DFT results

Task: estimate the rev-vdW-DF2//r²SCAN+rVV10 result for OH adsorbed on hydroxylated monoclinic ZrO2(-111), with 4.5 bridging OH per nm² (adsorbed as the whole molecule, 0.75 per square nanometre) (remark: not checked against measurements).
Answer: adsorption energy, defined as E(adsorbate/surface) − E(surface) − E(free adsorbate) -1.71 eV

Task: estimate the DFT-LDA result for wurtzite ZnO alloyed with Mg at 50% of the cation sites ((0001) film, ε$_{xx}$ = ε$_{yy}$ = +3%, single SQS cell (Zn$_{24}$Mg$_{24}$O$_{48}$), lowest unconstrained switching pathway found, 48 f.u. switched) (remark: not checked against measurements; its saddle is one of uniform reversal).
Answer: ferroelectric switching barrier 28.2 meV per formula unit

Task: estimate the r²SCAN+rVV10//rev-vdW-DF2 result for the reaction of Ru(OH)* with H* forming Ru* and H$_{2}$O* on Ru(0001) (remark: the same calculation in rev-vdW-DF2 missed its lab check; the saddle is only one stage's, and another may be higher; DFT didn't follow the whole path).
Answer: activation energy relative to the separately adsorbed reactants 1.59 eV

Task: estimate the RPBE//rev-vdW-DF2 result for the reaction MoHCp(CO)3(g) + 10/3 O3(g) → Mo(s) + 5 CO2(g) + 3 CO(g) + 3 H2(g) (remark: this method missed its lab check, putting depositions too far uphill).
Answer: electronic contribution to the reaction energy -22.48 eV, Gibbs free energy change at 200 °C for gaseous reactants and products each at 1 bar -27.10 eV, Gibbs free energy change at 300 °C for gaseous reactants and products each at 1 bar -27.98 eV and Gibbs free energy change at 400 °C for gaseous reactants and products each at 1 bar -28.85 eV

Q: What does DD-PBE0 + transition-state theory with r²SCAN prefactors give for interstitial H in amorphous In2O3 (180-atom sample no. 2) (remark: a learned potential made the glass; the activation energy is too high, to judge by measurements)?
A: The log₁₀ D$_{q}$ (cm² s⁻¹), q = +1, at 100 °C is -17.8, the log₁₀ D$_{q}$ (cm² s⁻¹), q = +1, at 200 °C is -14.3, the log₁₀ D$_{q}$ (cm² s⁻¹), q = +1, at 300 °C is -12.1 and the log₁₀ D$_{q}$ (cm² s⁻¹), q = +1, at 400 °C is -10.6.

Q: What does GGA-PBEsol give for orthorhombic Ir$_{4}$MgBa$_{2}$Ge$_{4}$ (Cmcm) (r²SCAN geometry, b < a < c setting)?
A: The resistivity–mean free path product for transport along a, constant-λ approximation is 25.4 ×10⁻¹⁶ Ω m², the ρλ along the b axis at constant λ is 150 ×10⁻¹⁶ Ω m², the resistivity–mean free path product for transport along c, constant-λ approximation is 23.3 ×10⁻¹⁶ Ω m² and the product of bulk resistivity and electron mean free path ρ$_{0λ}$ (constant λ, conductivity averaged over directions) is 33.7 ×10⁻¹⁶ Ω m².

Task: estimate the r²SCAN+rVV10 result for the reaction O-H* + HfCp2Cl2 → O-Hf(C5H5)Cl2* + CpH (HfCp2Cl2 = dichlorobis(cyclopentadienyl)hafnium) at a full inhibitor layer of bis(dimethylamino)dimethylsilane (bound by SiMe2(NMe2)2 + H* → SiC4H12N* + C2H7N; 2.1 per nm²) on a-SiO$_{2}$ slab with 4.1 surface OH per nm² (surface cell area 1.45 nm²) (remark: one patch of a glass that a learned potential made; the slab has a lower form).
Answer: reacting H-C distance at the transition state 1.34 Å, reacting Hf-O distance at the transition state 2.33 Å, reacting O-H distance at the transition state 1.31 Å, d(Hf–C)_TS, shortest of 5 reacting pairs 2.51 Å and TS Hf–C distance (reacting, longest of 5) 3.49 Å

Task: estimate the rev-vdW-DF2 with HSE06 band edges result for Bi on Mo's site in 2H-MoS2 (P63/mmc) (with the pure elements as reservoirs) (remark: not checked against measurements).
Answer: midgap formation energy 6.21 eV and favored charge state for the Fermi level at the gap center -1 e

Q: What does ωB97M-V without VV10//ωB97X-D3(BJ) give for gaseous SiMe(NCO) (name: (isocyanato)(methyl)silicon) (remark: not checked against measurements)?
A: The rotationally averaged electronic polarisability in the static limit is 10.2 Å^3.

Q: What does HSE06 on r²SCAN geometries give for an O atom (bonded to 4 In; 2.69 Å from the defect) at an O vacancy (charge +2; the missing O was bonded to 4 In; nearest metals In at 2.3 Å, In at 2.3 Å, In at 2.5 Å, In at 2.6 Å and Ga at 3.7 Å) in In-Ga-Zn oxide (amorphous, 4:1:1 metal atomic ratio) (remark: such values missed their lab check; a learned potential made the glass)?
A: The electric quadrupole coupling constant C_Q of the O-17 nucleus is 4.08 MHz.

Task: estimate the LDA on r²SCAN+rVV10 geometries result for a polar Pca2_1 Hf$_{0.5}$Zr$_{0.5}$O$_{2}$(001) slab between the (110) faces of two platinum electrodes shorted together (8 cation planes thick, ordered alloy, fcc Pt strained to fit the film, abrupt single-domain model, polarization counted from cubic fluorite, polarized from bottom to top, with one O vacancy in the outermost layer at the bottom interface, one per 79 Å², neutral cell) (remark: not checked against measurements; the electrode is strained by up to 5.7%; an electrode reconstructed).
Answer: uncorrected E$_{vac}$ relative to O$_{2}$ at 0 K 2.95 eV

Q: What does ωB97M-V//r²SCAN+rVV10 give for RuCpEt(CO)2 adsorbed on β-Si3N4(0001) with 6.0 F and 6.0 NH per nm² (adsorbed as the whole molecule, 0.67 per square nanometre) (remark: not checked against measurements)?
A: The adsorption energy, defined as E(adsorbate/surface) − E(surface) − E(free adsorbate) is -0.71 eV.

Q: What does CCSD(T)//ωB97X-D3(BJ) give for the gas-phase DEA reaction SOBr$_{2}$ + e⁻ → SOBr + Br⁻ (remark: not checked against measurements)?
A: The 0 K thermochemical limit for the reaction is -1.69 eV.

Task: estimate the PBEsol + dilute-defect thermodynamics result for Pd vacancy in Pd2Si (P-62m) (the 3f Pd site) (remark: not checked against measurements; the crystal distorts easily, so it may depend on the cell; may depend on the cell's size).
Answer: effective energy of formation of the defect at low temperature, stoichiometric crystal 1.15 eV

Q: What does PW6B95-D3(BJ)//ωB97X-D3(BJ) give for the reactant complex of the gas-phase oxidative addition Ru(dmbd)(CO)2 + SiH2Cl2 → RuH(SiHCl2)(dmbd)(CO)2 (singlet; dmbd: 2,3-dimethylbutadiene) (remark: not checked against measurements)?
A: The ΔH_298 with respect to the isolated reactants is -53.3 kJ/mol.

Task: estimate the ωB97M-V/C-PCM//B3LYP-D4 with no outer waters result for the aqueous-phase ligand substitution [Co(H$_{2}$O)$_{6}$]²⁺ + C$_{6}$H$_{5}$O$_{3}$⁻ → [Co(C$_{6}$H$_{5}$O$_{3}$)(H$_{2}$O)$_{4}$]⁺ + 2 H$_{2}$O (ligand, in any protonation state: maltolate) (remark: the same calculation in ωB97M-V/SMD missed its lab check).
Answer: binding constant expressed as log10 K at 25 °C 19.5

Task: estimate the B3LYP-D4/C-PCM with no outer waters result for aqueous [Zn(C2O4)(H2O)4] (octahedral, singlet, ligand bound by 2 carboxyl O; ligand, in any protonation state: oxalate).
Answer: oxygen–hydrogen bond length for the most positive hydrogen 0.971 Å, zero-point energy correction 323.4 kJ/mol and Zn coordination number 6

Task: estimate the ωB97M-V//PBE0-D3(BJ) result for the gas-phase reaction SiH2(NEt2)2 + H2O → SiH2(NEt2)(OH) + HNEt2 (remark: not checked against measurements).
Answer: reaction enthalpy ΔH$_{r}$ at T = 298 K -39.8 kJ/mol, ΔG (298 K, 1 bar) -50 kJ/mol, ΔG (500 K, 1 bar) -59 kJ/mol and ΔG (700 K, 1 bar) -68 kJ/mol

Task: estimate the r²SCAN on r²SCAN+rVV10 geometries result for a surface O atom (bonded to H and Si, and to B of the adsorbate; donating an H bond to O; 0.1 Å below the adsorbate-free surface's top heavy atom) beside intact adsorbed BF3 on Si(100)-(2×1), with one OH and one H on each dimer, and every OH on the same side of the row (coverage 0.85 per nm²).
Answer: O Bader charge (ground state) -1.51 e and final-state Bader charge of O, including the core-hole charge -0.92 e

Q: What does r²SCAN+rVV10 give for the reaction Mo(NtBu)2(NMe2)2 → Mo(NtBu)2(NMe2)* + NMe2* (Mo(NtBu)2(NMe2)2 = bis(tert-butylimido)bis(dimethylamido)molybdenum) at a full inhibitor layer of butanal (bound by butanal → C4H7O* + ½ H2; 5.6 per nm²) on bare TiN(100) (1.78 nm² cell) (remark: not checked against measurements; from a constrained structure, not a true saddle; the inhibitors move aside, over an unknown barrier)?
A: The E$_{TS}$ − E(separated reactants) is 3.82 eV and the ΔE‡ shift of the TS level by the inhibitor (inhibited − uninhibited, best site on each) is 6.84 eV.

Task: estimate the r²SCAN+rVV10 result for pseudomorphic Cu/Ir(100) (remark: this method missed its lab check on wetting).
Answer: formation energy per atom of monolayer 1 relative to the unstrained bulk metal (negative = wetting) -0.56 eV, energy change per atom on transferring metal from its unstrained bulk to monolayer 2 0.06 eV, energy change per atom on transferring metal from its unstrained bulk to monolayer 3 -0.01 eV, change in surface energy on adding the first monolayer, relative to the bulk metal -1.22 J m-2, E$_{b}$ per atom at 1 ML vs. free atoms (positive = bound) 4.70 eV and energy per atom to bury the first monolayer beneath the top substrate layer 1.11 eV

Q: What does DD-PBE0 on r²SCAN geometries give for one additional Ca atom in an sp²-bonded amorphous BN network (E$_{F}$ at midgap) (remark: not checked against measurements; the glass is a bond-switching model; no lower charge was tried; the guest binds to a flaw of the glass in some cells; this method may prefer other sites)?
A: The q of the most stable charge state is 0.00 e.

Task: estimate the PBE0-D3(BJ)//ωB97X-D3(BJ) result for the gas-phase dissociative electron attachment e⁻ + LaCl2(SMe) → LaCl(SMe) + Cl⁻ (remark: not checked against measurements).
Answer: 0 K thermochemical limit for the reaction 1.75 eV

Task: estimate the HSE06 + Boltzmann transport with a constant mean free path result for orthorhombic Sn$_{6}$Zn$_{3}$Ca$_{2}$ (Cmcm) (geometry optimized at the r²SCAN level, axis convention c < a < b) (remark: the same calculation in r2SCAN missed its lab check; the mean Hall coefficient's sign depends on the scattering that is assumed).
Answer: ordinary low-field Hall coefficient R$_{H}$ for B ∥ a at 295 K (negative for electrons) 2.02 ×10⁻¹⁰ m³/C, ordinary Hall coefficient for B ∥ b and ω$_{cτ}$ ≪ 1 at 295 K (R$_{H}$ < 0 for electrons) -12.0 ×10⁻¹⁰ m³/C, weak-field ordinary Hall constant at 295 K for a c-axis field (positive if hole-like) -1.78 ×10⁻¹⁰ m³/C and orientationally averaged weak-field ordinary Hall coefficient at 295 K -3.93 ×10⁻¹⁰ m³/C